First-principles data

| Compound | Symmetry | System | measured | Theory | Remark | Result |
|---|---|---|---|---|---|---|
| Zr3TaSe8 | No. 166 | - | - | r2SCAN+D4 | - | compression modulus 33 GPa |
| HfRuP | P-62m | - | - | r2SCAN | - | compression modulus 235 GPa |
| SrSn3Te4 | No. 123 | - | - | r2SCAN+rVV10 | - | E_f -0.7 eV/atom |
| TaNi15Si24 | No. 156 | (01-12) surface plane, spin-unpolarized | - | r2SCAN | perhaps lowered by a distortion | specific surface energy 1.6 J/m^2 |
| Ca3Fe12CrTi16O48 | No. 1 | - | - | r2SCAN+U | - | average volume per atom 10 Å³/atom |
| Cs2KSbCl6 | No. 225 | - | - | r2SCAN+rVV10 | - | average volume per atom 34 Å³/atom |
| ScAu4 | No. 11 | spin-unpolarized | - | r2SCAN | - | average volume per atom 18 Å³/atom |
| BaZn2O3 | No. 71 | - | - | HSE06 | - | calculated smallest direct band-gap energy Eg,dir 3.76 eV |
| AgMg2AlS4 | I-42m | - | - | r2SCAN | - | ε_elec from r2SCAN 4.46 |
| Fe3Co2 | No. 166 | (11-20) surface plane | - | r2SCAN | - | work function Φ 4.9 eV |
| hollandite KCr4O8 | - | - | - | r2SCAN | - | average volume per atom 11 Å³/atom |
| Ag8In8OTe15 | No. 5 | - | - | r2SCAN | - | mass density 5.92 g/cm3; energy relative to competing phases 53 meV atom⁻¹; atomization energy per atom 2.86 eV/atom |
| Fe7Ge | No. 139 | (112) surface plane | - | r2SCAN | - | specific surface energy 2.1 J/m^2 |
| V3N2 | No. 167 | - | - | r2SCAN | - | average volume per atom 10 Å³/atom |
| Ag4SnSe5 | P1 | - | - | HSE06 | - | calculated smallest direct band-gap energy Eg,dir 1.52 eV; calculated band gap in the presence of spin-orbit coupling 1.29 eV |
| orthorhombic beryllium silicon nitride | - | - | - | DD-RSH-CAM | - | calculated energy by which the lowest direct gap exceeds the band gap with the DD-RSH-CAM functional 0.18 eV |
| LaZrTa3O11 | No. 5 | - | - | r2SCAN+rVV10 | - | average volume per atom 13 Å³/atom |
| Ag18RhN6Se5O18 | No. 1 | - | - | r2SCAN | - | total magnetic moment per atom 0.0 μB per atom |
| Mo3Zn2N | P4132 | interstitial C | - | r2SCAN | with one N atom pushed out of its site | E_bind (single C interstitial) -3.14 eV; excess volume of the cell with one added C atom over the pristine cell 11.7 Å3 |
| ordered ZnTe0.2S0.8 | No. 160 | - | - | G0W0 with spin-orbit coupling | - | calculated energy band gap 1.3 eV |
| BaCrF5 | No. 19 | - | - | r2SCANh | - | average volume per atom 14 Å³/atom |
| silver bismuth tungstate | No. 12 | - | - | r2SCAN+rVV10 | - | me* 1.89 m₀ |
| YFe5Al7 | No. 44 | - | YFe5Al7 (I4/mmm): saturation moment per atom = 0.446 μB (iron magnetization per formula unit) | r2SCAN | - | total magnetic moment per atom 0.8 μB per atom |
| In5Bi | R32 | - | - | r2SCAN | - | E_f 0.0 eV/atom |